r²SCAN+rVV10 run on GaN(0001) with three Cl for every four top Ga atoms, ligand transfer Cl* + H(Me2amd) → Me2amd* + HCl (Me2amd = N,N'-dimethylacetamidinate), which hands Me2amd to a top Ga atom (originally bonded to 3 N and 2 Cl), surface area of 1.05 nm² per cell (remark: this method missed its lab check on barriers; a higher saddle may lie on the way; a lower path may exist; the polar slab has an unscreened field; the saddle may be that of another motion) finished: intrinsic barrier from the adsorbed state = 1.53 eV, apparent activation barrier relative to the separated reactants = 1.07 eV, energy barrier of the back reaction from an intermediate = 0.94 eV
HSE run on Si₂N₂O (Cmc2₁), nitrogen antisite on the oxygen site adjacent to an oxygen antisite on the nitrogen site (N_O–O_N), ground-state structure at each charge state q (remark: not checked against measurements) finished: change in charged-state formation energy at EF = VBM, q = -2, hydrostatic ΔV/V = -1.5% = 32 meV, change in charged-state formation energy at EF = VBM, q = -2, hydrostatic ΔV/V = +1.5% = -1 meV, strain-induced shift in formation energy under -2% in-plane biaxial strain on (001), q = -2, EF = E_VBM = -10 meV, strain-induced shift in formation energy under +2% in-plane biaxial strain on (001), q = -2, EF = E_VBM = 178 meV, strain-induced shift in formation energy for charge state q = -2 with EF at the valence band maximum, uniaxial stress along [100], ε = -1% = -54 meV, strain-induced shift in formation energy for charge state q = -2 with EF at the valence band maximum, uniaxial stress along [100], ε = +1% = 45 meV